Calculated properties

amorphous oxide of In and Zn in the atomic ratio 2:1, In atom (with a share of the trapped electrons; neighbours O at 2.19, 2.22, 2.26 and 2.27 Å; nearest metal In at 2.85 Å; 2.15 Å from the defect) at an O vacancy (charge 0; the missing O was bonded to 3 In and 1 Zn; nearest metals In at 2.0 Å, In at 2.1 Å, In at 2.5 Å, Zn at 2.8 Å and In at 3.0 Å); r2SCAN (remark: not checked against measurements; a learned potential made the glass; it may ionize in a larger cell; with the core hole its sign may differ); In 1s BE shift (initial state only) vs. mean In BE of the defect-free film: 0.60 eV; initial-state ΔBE(In 1s) vs. the same atom without the defect: 0.24 eV